Formula	Space group	Case	Theory	Remark	Result
Ga2PtCa	-	(010)-oriented slab, ≈10 Å thick, Ca → Eu substitution at the outermost Ca sites	DFT (PBEsol)	-	net spin moment 0.88 Bohr magnetons per atom
Sn6Cu4AuCo(100)	C2/m	film 12.5 angstroms in thickness	HSE12	-	theoretical electronic band gap 0.00 eV
Sr2Zn2GeSn	P-6m2	Al_{Ge}, on 1 of 4 sublattice sites	r2SCAN meta-GGA	-	lattice parameter a 4.494 angstrom; unit-cell parameter c 9.167 angstrom; average of the 3 shortest interatomic distances from the doping site 2.567 angstrom; volume change per atom 1.179 %
Co2GdB2	I4/mmm	-	PET-OMat-S (machine-learned potential)	-	formation energy -0.55 eV per atom
Ta2Al	I41/amd	(001) surface, 19.4 Å film	r2SCAN+SOC	-	work function Φ 4.59 eV
Ge4Si5C3	P3m1	Bi_{Ge} (site 1 of 4), on 1 of 12 sublattice sites	GFN1-xTB (tight binding)	-	DOS within ~0.4 eV of E_F 0.185 states/eV per atom
SnCuCa	P4/nmm	Ni_{Cu}, on 1 of 8 sublattice sites	r2SCAN meta-GGA	-	energy of substitution 0.01 eV
Co2AsTe2	-	Sn_{As} in a sheet, on 1 of 7 sublattice sites	HSE06 hybrid DFT	doubtful	work function Φ 5.16 eV
Ti2Pd2In	P4/mbm	(100) surface, 11.0 Å film	PET-MAD-S 1.6 (machine-learned potential)	-	surface formation energy 1.79 J m⁻²
Y2MgSe3	-	(001)-oriented slab, thickness t ≈ 9 Å (ordered-cell indices), Sc substitution at the outermost Y sites	PBEsol+SOC	-	DOS within ~0.2 eV of E_F 0.633 states/eV per atom
Zn2Fe(001)	I41/amd	film 16.3 angstroms in thickness	HSE06 hybrid DFT	doubtful	work function Φ 4.26 eV
Pt3SrSi2	P6/mmm	Sb_{Si}, with 16.7% antimony	HSE06 hybrid DFT	-	DOS within ~0.4 eV of E_F 0.390 states/eV per atom
Al3Cu2Ni2(11-20)	R3m	film 4.0 angstroms in thickness	r2SCAN+rVV10	-	DOS within ~0.2 eV of E_F 0.834 states/eV per atom
CaBe2Ge2-type Pd2SrSb2(100)	-	film 11.6 angstroms in thickness	r2SCAN+SOC	-	work function Φ 4.02 eV
ordered PtSe1.5Te0.5	-	isolated sheet	r2SCAN+D3(BJ)	-	lattice parameter a 3.771 angstrom; cell length b 6.527 angstrom; z_max − z_min of the atomic positions 8.570 angstrom
TaSn2S2Se4	P3m1	-	mBEEF	-	DOS within ~0.4 eV of E_F 0.232 states/eV per atom
In2IrO6	P42/mnm	-	r2SCAN meta-GGA	-	lattice parameter a 4.744 angstrom; unit-cell parameter c 9.807 angstrom; density ρ 7.791 g/cm³; average nearest-neighbour interatomic distance 1.960 angstrom; shortest interatomic distance 1.873 angstrom
Bi2Ge3O9	P63/m	Si_{Bi}, on 1 of 4 sublattice sites	LDA+U	-	net magnetic moment of the simulation cell (spin only) 0.999 μB; largest atomic spin magnetic moment 0.299 μB
Pd2Co	C2/m	-	r2SCAN meta-GGA	-	theoretical electronic band gap 0.00 eV
LaIr2Al2	-	(100) film, about 8 Å thick (on the ordered crystal's own axes), with In for the outermost Al	HISS	-	DOS within ~0.2 eV of E_F 0.377 states/eV per atom
AlRu2Nb	Fm-3m	Cr_{Al}, on 1 of 8 sublattice sites	HSE06 hybrid DFT	-	DOS within ~0.4 eV of E_F 0.137 states/eV per atom; spin polarization ratio near the Fermi energy 79.04 %; net magnetic moment of the simulation cell (spin only) 3.003 μB; largest atomic spin magnetic moment 3.236 μB
α-SrSiO3	-	Ga_{Si} (site 2 of 2), on 1 of 6 sublattice sites	DFT (PBEsol)	-	net magnetic moment of the simulation cell (spin only) 1 μB; largest atomic spin magnetic moment 0.172 μB
Mo2TiSiC4	P3m1	-	PET-OMAD-S (machine-learned potential)	doubtful: it relaxed to a cell whose proportions differ from the given one's by over 8%	formation energy 0.19 eV per atom
YRh2GaSi	P4/nmm	neutral Si vacancy, 30-atom cell	r2SCAN meta-GGA	-	mean outward displacement of first-shell atoms from the defect site -0.303 angstrom; max. displacement of host atoms 1.083 angstrom